Computed values

crystal & case & functional & length of the new Cl-Sc bond in the product [Å] \\
\hline
ScF$_3$(100) surface at a six-coordinate site & ligand transfer F* + TiCl4 → Cl* + TiFCl3, which hands Cl to a top Sc atom (originally bonded to 6 F), periodic surface cell, 1.62 nm² in area & r2SCAN+rVV10 & 2.51 \\